With r2SCAN+rVV10, we obtain for KRuS2 (C2/c) a cell volume per atom of 23.2 Å^3/atom. With DFT-r2SCAN, we obtain for intermetallic EuZnSn (Pnma) a mass per unit volume of 7.49 g/cc, an energy relative to competing phases of 8 meV/atom, an E_coh of 2.92 eV/atom and a density of states at the Fermi level of 0.30 per eV per atom. Calculations on Rb3Au3Sb2 (R-3m) with HSE06 with spin-orbit coupling yield a calculated VBM–CBM gap of 1.56 eV. Calculations on CePdSb (P63mc) with DFT-r2SCAN yield a cell volume per atom of 24.6 Å^3/atom. With r2SCAN+U, we obtain for the silver manganese fluoride AgMn2F5 (Imm2) a calculated VBM–CBM gap of 2.25 eV. Calculations on K2PtS4Si (I4/mcm) with DFT-r2SCAN yield a mass per unit volume of 3.85 g/cc, an energy relative to competing phases of 31 meV/atom and an E_coh of 4.07 eV/atom. With r2SCAN+U, we obtain for the cesium cobalt iron fluoride CsCoFeF7 (P4mm) a site magnetic moment (max.) of 4.02 μB, a magnetisation μ_0M of 0.00 T and an energetic preference for ferromagnetism over the lowest-lying alternative ordering of -152.9 meV per magnetic atom. Calculations on NOP (I-4m2) with PBEsol, harmonic yield a lowest Γ-point optical phonon frequency (PBEsol, negative if imaginary) of 29 cm⁻¹, a highest zone-centre vibrational frequency in PBEsol neglecting LO–TO splitting of 1323 cm⁻¹, a PBEsol frequency of the softest cell-doubling mode (negative values denote imaginary modes) of 66 cm⁻¹, a largest imaginary phonon frequency from PBEsol (shown as negative, 0 if none) of 0 cm⁻¹, a maximum phonon frequency (PBEsol) of 1464 cm⁻¹ and a centroid of the PBEsol phonon density of states of 596 cm⁻¹. Calculations on Ti3CuN (Cmcm) with DFT-r2SCAN yield a mass per unit volume of 5.63 g/cc, an energy relative to competing phases of -10 meV/atom, an E_coh of 5.49 eV/atom and a density of states at the Fermi level of 0.74 per eV per atom. With DFT-r2SCAN, we obtain for Ti5Se4 (I4/m) a cell volume per atom of 18.2 Å^3/atom. Calculations on ScMgHg2 (Fm-3m) with DFT-r2SCAN yield a ΔH_f of -0.43 eV/atom. Calculations on the barium manganese palladium arsenide Ba3Mn4Pd2As6 (I4/mmm) with DFT-r2SCAN yield a site magnetic moment (max.) of 3.97 μB, a magnetisation μ_0M of 0.00 T, an absolute value of the spin polarization at E_F of 0.0 % and an energetic preference for ferromagnetism over the lowest-lying alternative ordering of -405 meV per magnetic atom. With r2SCAN+rVV10, we obtain for Cs2Bi4OF12 (F-43m) a cell volume per atom of 19.6 Å^3/atom. Calculations on the cesium scandium antimonide Cs3ScSb2 (Ibam) with DFT-HSE06 yield a calculated E_g^dir of 1.23 eV. Calculations on ordered AuI0.5Br0.5 (R3) with rev-vdW-DF2 yield a calculated VBM–CBM gap of 1.26 eV. With DFT-HSE06, we obtain for Zn4SeS3 (P-43m) a calculated VBM–CBM gap of 3.08 eV.